DFT results

At the HSE06 level, a Ti interstitial (Ti$_\text{i}$) in monoclinic HfO$_2$ (space group P2$_1$/c, No. 14) (with the pure elements as reservoirs) (remark: a lower state may be missing; a hybrid suits this metal reservoir poorly; not checked against measurements) shows a formation energy with Fermi level in mid gap of 0.12 eV, a most stable charge with Fermi level in mid gap of 3 e, a formation energy with Fermi level at valence band top (charge +4) of -10.59 eV, a formation energy with Fermi level at valence band top (charge +3) of -8.41 eV, a formation energy with Fermi level at valence band top (charge +2) of -5.16 eV and a formation energy with Fermi level at valence band top (charge +1) of -1.04 eV.